Calculated properties

Calculations on cleavage on the (101) plane of Ti2N (dititanium nitride) in P42/mnm (anti-rutile-type structure, cut between atomic planes 1.05 Å apart, with Ti outermost on both sides) with r2SCAN (remark: r2SCAN probably overstates the clean faces' magnetism) yield a largest magnetic moment on any atom after rigid separation by 1.4 Å of 0.35 μB, a largest magnetic moment on any atom after rigid separation by 1.9 Å of 0.79 μB, a largest magnetic moment on any atom after rigid separation by 2.6 Å of 0.87 μB, a largest magnetic moment on any atom after rigid separation by 3.6 Å of 0.92 μB and a largest local moment μ_max in the unrelaxed, widely separated halves of 0.95 μB.
With r2SCAN, we obtain for a free-standing 1.59 nm diameter [0001] nanowire of WC (tungsten carbide) in P-6m2 (54-atom W27C27 repeat unit) (remark: magnetic here, unlike the bulk, perhaps spuriously; functionals differ widely on its moments) a max. site magnetic moment of 0.36 μB, a min. on-site moment μ_min (negative if antiparallel to μ_max) of -0.25 μB and a net total of the atom-resolved magnetic moments (54-atom cell) of 0.62 μB.
With r2SCAN, we obtain for a free-standing 0.84 nm diameter [110] nanowire of Ta2Si in I4/mcm (30 atoms per repeat, as Ta20Si10) (remark: partly reconstructed from the ideal cut; magnetic here, unlike the bulk, perhaps spuriously; another spin state competes) a max. site magnetic moment of 0.19 μB, a min. on-site moment μ_min (negative if antiparallel to μ_max) of -0.03 μB and a net total of the atom-resolved magnetic moments (30-atom cell) of 0.87 μB.
Calculations on a free-standing 1.71 nm diameter [110] nanowire of TiAl (titanium aluminide) in P4/mmm (hkl referred to the four-atom cell, 40 atoms/period (Al20Ti20)) with RPBE on rescaled r2SCAN geometries yield a max. site magnetic moment of 1.02 μB, a min. on-site moment μ_min (negative if antiparallel to μ_max) of -0.14 μB and a net total of the atom-resolved magnetic moments (40-atom cell) of 6.72 μB.
With r2SCAN, we obtain for a free-standing 0.48 nm diameter [110] nanowire of Mo2N (dimolybdenum nitride) in I41/amd (9-atom Mo6N3 repeat unit) (remark: partly reconstructed from the ideal cut; magnetic here, unlike the bulk, perhaps spuriously; functionals differ widely on its moments; another spin state competes) a max. site magnetic moment of 0.55 μB, a min. on-site moment μ_min (negative if antiparallel to μ_max) of -0.39 μB and a net total of the atom-resolved magnetic moments (9-atom cell) of 0.48 μB.
With r2SCAN, we obtain for a free-standing 1.29 nm diameter [100] nanowire of Al3Ti (titanium trialuminide) in I4/mmm (D0₂₂ phase, 32 atoms per 1D unit cell, Al24Ti8) (remark: magnetic here, unlike the bulk, perhaps spuriously) a max. site magnetic moment of 1.64 μB, a min. on-site moment μ_min (negative if antiparallel to μ_max) of -0.27 μB and a net total of the atom-resolved magnetic moments (32-atom cell) of 4.58 μB.
Calculations on a free-standing 0.76 nm thick (111) film of CoSi (cobalt monosilicide) in P213 (asymmetric 12-layer slab, Co-terminated top cut 0.71 Å above the underlying Si layer, ordered F adlayer of 3 atoms nm⁻² on top) with RPBE on rescaled r2SCAN geometries (remark: functionals differ widely on its moments) yield a max. site magnetic moment of 0.72 μB, a min. on-site moment μ_min (negative if antiparallel to μ_max) of -0.38 μB and a net total of the atom-resolved magnetic moments (25-atom cell) of 4.22 μB.
Calculations on cleavage on the (010) plane of IrSi (iridium monosilicide) in Pnma (structure type: MnP, cell edges: b < a < c, plane spacing at cut: 1.63 Å, termination: Ir + Si on both sides) with r2SCAN (remark: r2SCAN probably overstates the clean faces' magnetism) yield a largest magnetic moment on any atom after rigid separation by 2.6 Å of 0.19 μB, a largest magnetic moment on any atom after rigid separation by 3.6 Å of 0.24 μB and a largest local moment μ_max in the unrelaxed, widely separated halves of 0.25 μB.